crystal & symmetry & system & theory & DOS within ~0.4 eV of E$_F$ [states/eV per atom] \\
\hline
Sc$_4$TiIr$_5$ & P4/mmm, tetragonal & - & r2SCAN & 0.424 \\
TaWS3Te & P1 & - & MS2 & 0.434 \\
PtPd$_{12}$Bi$_3$ & P4/mmm, tetragonal & - & optB88-vdW & 0.771 \\
LiPdH & P4/mmm, tetragonal & - & SCAN & 0.131 \\
Ti5V3C4 & Cm & - & optB88-vdW & 0.783 \\
Cu$_3$Ge & P6$_3$/mmc, hexagonal & neutral Cu on the Ge site, 24 atoms/cell & HSE06 & 0.218 \\
HfTa$_4$Nb$_2$C$_7$ & C2/m, monoclinic & neutral Ta vacancy (site 2 of 2), 28 atoms/cell & HSE12s & 0.209 \\
Sr2Cu3O5 & Cmmm & Li substituting for Cu (site 1 of 2), 1 in 12 & r2SCAN & 0.230 \\
Mo$_2$AsP & P$\bar{6}$m2, hexagonal & - & r2SCAN+rVV10 & 0.420 \\
V$_4$CP$_2$N & P$\bar{3}$m1, trigonal & O at the N position, sublattice concentration 1/4 & PBEsol & 0.641 \\
Ba$_2$PdO$_2$F$_2$ & I4/mmm, tetragonal & - & PBEsol & 0.461 \\
RbCuF$_3$ & P4/mbm, tetragonal & - & HSE06 & 0.188 \\